Mg$_{4}$Co$_{5}$Te$_{3}$O$_{18}$ [C2/c] by r2SCAN+U -> ΔE$_{f}$ -1.78 eV atom⁻¹
Rb2NiOs3O12 [C2] by r²SCAN -> ΔE$_{f}$ -1.30 eV atom⁻¹
LaNiCuSn2 [P4/nmm] by r²SCAN -> ΔE$_{f}$ -0.56 eV atom⁻¹
Li$_{2}$Dy$_{2}$ZrS$_{6}$ [C2/m] by r²SCAN -> ΔE$_{f}$ -2.02 eV atom⁻¹
Pd$_{4}$Cu$_{2}$Al [P1] by r²SCAN -> ΔE$_{f}$ -0.37 eV atom⁻¹
La$_{4}$Cu$_{6}$MgS$_{10}$ [P$\bar{1}$] by r²SCAN -> ΔE$_{f}$ -1.49 eV atom⁻¹
V$_{5}$Mo$_{7}$ [C2/m] by r²SCAN -> ΔE$_{f}$ -0.12 eV atom⁻¹
Ca2AgGa3Al4 [P-4m2] by r²SCAN -> ΔE$_{f}$ -0.36 eV atom⁻¹
Mg5WRh6 [Immm] by r²SCAN -> ΔE$_{f}$ -0.51 eV atom⁻¹
V$_{13}$W$_{3}$ [Amm2] by r²SCAN -> ΔE$_{f}$ -0.02 eV atom⁻¹
LiHI3 [P-1] by r2SCAN+rVV10 -> ΔE$_{f}$ -0.52 eV atom⁻¹
Nb$_{3}$PSe$_{3}$ [P6$_{3}$/m] by r²SCAN -> ΔE$_{f}$ -1.05 eV atom⁻¹
NbFeRu$_{2}$ [Fm$\bar{3}$m] by r²SCAN -> ΔE$_{f}$ -0.23 eV atom⁻¹
NaAg3ZrTe4 [P-43m] by r2SCAN+rVV10 -> ΔE$_{f}$ -0.56 eV atom⁻¹
pyrite iridium ditelluride by r²SCAN -> ΔE$_{f}$ -0.25 eV atom⁻¹
TiTaAlC [P$\bar{3}$m1] by r²SCAN -> ΔE$_{f}$ -0.70 eV atom⁻¹